formula  space group  system  method  remark  result
ScInTe₃  No. 11  -  optB88-vdW  -  lowest optical phonon at the zone centre (negative if imaginary) 17.30 cm⁻¹
IrNiCu  No. 156  -  MACE-MPA-0 (machine-learned potential)  -  shear modulus (Hill average) 96.26 GPa; Young's modulus (Hill average) 252.3 GPa; elastic constant C11 399.7 GPa; elastic constant C12 182.1 GPa; elastic constant C13 118.5 GPa; elastic constant C33 368.7 GPa
Cu₅Mg  No. 155  -  PET-OMat-S (machine-learned potential)  -  energy of formation 0.0 eV per atom
SbB3N4  P-4m2  -  HSE06  -  density of states within about 0.2 eV of the Fermi level 0.112 states/eV per atom
CsLiHgSe₂  No. 119  -  HSE06  -  volume 29 Å³ per atom
ordered Hf₀.₅Zr₀.₅O₂  No. 7  -1% biaxial strain in the (001) plane  PBEsol  -  lowest optical phonon at the zone centre (negative if imaginary) 131.4 cm⁻¹; mean electronic relative permittivity 5.339; long-wavelength refractive index (mean over directions) 2.311
CaZn₂PI₃  No. 6  -  optB86b-vdW  -  volume 32 Å³ per atom
MgCdHg₂Se₄  No. 8  -  PBEsol+D3  -  computed band gap 0.0 eV
Na₂YBiTe₂Se₂  No. 10  -  HSE06  -  mean distance from Se to its 6 nearest neighbours 3.104 Å; mean distance from Te to its 6 nearest neighbours 3.095 Å
Cd2AsI  I-42d  at 1 GPa  CAM-B3LYP  without LO-TO splitting  top optical phonon 258 cm⁻¹
Zr₃C₂N  No. 139  -  HSE06  -  bulk modulus 251 GPa
ZrV₂O  No. 65  -  PET-OMat-S (machine-learned potential)  -  highest zone-centre vibration of the computed cell 492.5 cm⁻¹
Pd₂CuSn  No. 139  -4.5% biaxial strain in the (010) plane, other dimensions held  MACE-MPA-0 (machine-learned potential)  without LO-TO splitting  top optical phonon 234 cm⁻¹
CsKCd₂Cl₄Br₂  No. 139  -  AM05  doubtful  mean electronic relative permittivity 3.612; long-wavelength refractive index (mean over directions) 1.901; birefringence (extraordinary less ordinary index) 0.067
thorium nitride bromide  No. 129  -0.5% biaxial strain in the (001) plane  r2SCAN  -  volume 23 Å³ per atom
NaCuAl₂Se₄  No. 82  -  HSE06  -  energy of formation -1.0 eV per atom